1. YAG (yttrium aluminium garnet), Cl at an interstitial site: HSE06 (remark: a lower state may be missing; a further charge may be stable; this method missed its lab check) max. stable charge state q 3 e
2. polar orthorhombic (Pca21) Hf0.5Zr0.5O2 with Ce on 6.25% of the cation sites, (111) film at -2% biaxial strain, one quasi-random Hf15Zr15Ce2O64 cell, uniform polarization reversal with the polar and spacer layers swapping roles: r2SCAN+rVV10 (remark: this method missed its lab check; real films switch at far lower fields) intrinsic switching field from the maximum slope of the energy path, forward 9.4 MV/cm, intrinsic switching field from the maximum slope of the energy path, backward 8.7 MV/cm
3. dissociation of RuOF⁻ into RuO⁻ and F in the gas phase: ωB97M-V//ωB97X-D3(BJ) (remark: not checked against measurements; a ground state's spin is unsure) dissociation energy at 0 K 5.42 eV
4. the gas-phase dissociative electron attachment e⁻ + RuO2(OH)2 → RuO(OH)2⁻ + O: PBE0-D3(BJ)//ωB97X-D3(BJ) (remark: not checked against measurements) thermodynamic threshold energy at 0 K 1.98 eV
5. a-SiO2 surface covered with fluorine at 4.1 atoms/nm², reaction RuO4 → RuO4* (with its Ru=O added across a bond of the surface's Si, which opens), 1.45 nm² supercell, gas pressure 10 Pa: transition-state theory on optB88-vdW//r2SCAN+rVV10 (remark: r2SCAN+rVV10 missed its lab check on sticking probabilities; a higher saddle may lie on the way; an unconfirmed saddle; one patch of a glass that a learned potential made; the product can fall back, so it assumes a further step that takes 1 s; the product is barely a minimum; the slab has a lower form; with estimated vibrations) log10 of the net turnover frequency in s⁻¹ at 150 °C, neglecting competing reactions -19.2, log10 of the net turnover frequency in s⁻¹ at 250 °C, neglecting competing reactions -17.9, log10 of the net turnover frequency in s⁻¹ at 350 °C, neglecting competing reactions -17.0, log10 of the net turnover frequency in s⁻¹ at 450 °C, neglecting competing reactions -16.4
6. CH3C adsorbed on Ni-terminated δ-Ni2Si(100) (axes b < a < c): rev-vdW-DF2 net QTAIM charge on the adsorbate -0.93 e, ΔΦ upon adsorption (1 adsorbate per 1.05 nm²) -0.50 eV, highest unscaled harmonic adsorbate frequency ω_max 3009 cm^-1
7. w-aluminium nitride, Al-site Na, 1E20 defects/cc, defect charge -2, free-carrier scattering off: r2SCAN + T-matrix and Boltzmann transport (remark: this method missed its lab check on dopants that give free carriers; the defect's scattering is probably a little low) κ_lat perpendicular to c at 300 K 182 W/m-K, lattice contribution to the thermal conductivity in the c direction at 300 K 167 W/m-K
8. gas-phase dissociation Ti(iPr)(OMe)3 → Ti(OMe)3 + iPr: B2GP-PLYP-D3(BJ)//ωB97X-D3(BJ) (remark: not checked against measurements) BDE(0 K) 2.21 eV
9. amorphous form of Ga2O3, Ga atom (neighbours O at 1.87, 1.87, 1.93, 1.96 and 2.09 Å; nearest metal Ga at 2.96 Å; 4.58 Å from the defect) at an O vacancy holding one H (charge 0; as H on metal; the missing O was bonded to 3 Ga; nearest metals Ga at 1.8 Å, Ga at 2.0 Å, Ga at 2.2 Å, Ga at 3.2 Å and Ga at 3.3 Å): LAK on r2SCAN geometries (remark: not checked against measurements; a learned potential made the glass; the isotropic part lacks core polarization; this form is never the stable one in HSE06) A_iso(⁶⁹Ga) 33.8 MHz, ⁶⁹Ga principal hyperfine coupling (smallest in magnitude) 32.8 MHz, intermediate-magnitude principal value of the ⁶⁹Ga hyperfine tensor 33.7 MHz, largest-magnitude principal value of the ⁶⁹Ga hyperfine tensor 34.9 MHz
10. an N dangling bond (backed by two Si) with added H near the interface of Si3N4 on Si(001), 1.4 Å into the amorphous Si3N4 from interface 2: HSE06 (remark: one site in one model; a lower structure may be missing; not checked against measurements) binding energy (positive if bound) relative to interstitial H 4.3 Å into the amorphous Si3N4 (Fermi level at the VBM of Si) 1.76 eV, binding energy (positive if bound) relative to interstitial H 4.3 Å into the amorphous Si3N4 (Fermi level at mid-gap of Si) 1.76 eV, binding energy (positive if bound) relative to interstitial H 4.3 Å into the amorphous Si3N4 (Fermi level at the CBM of Si) 1.59 eV
11. antimony-doped In2O3 (Ia-3) containing 9.5×10²⁰ cm⁻³ of substitutional Sb_In (3.12% of that sublattice), periodic neutral impurity centers of point group -3, first coordination shell of 6 O, pristine r2SCAN lattice vectors, non-SOC calculation: LAK on r2SCAN geometries (remark: not checked against measurements; another form is close in energy, and other methods may prefer it) root-mean-square matrix element for electron scattering by dopants, multiplied by the cell volume, at wavevector transfer 0.62 Å⁻¹ and 1.21 eV from the band edge 160 eV Å³
12. aqueous conversion of [TiOCl4(H2O)]²⁻ (octahedral, singlet) to [TiOCl4]²⁻ (square pyramidal, singlet), atom balance closed with H2O(liq): ωB97M-V/SMD//B3LYP-D4 with 12 explicit outer waters and a learned potential's vibrations (remark: not checked against measurements; unsure by about 10 kJ/mol) standard Gibbs energy change (ΔG°, 25 °C) 4.0 kJ/mol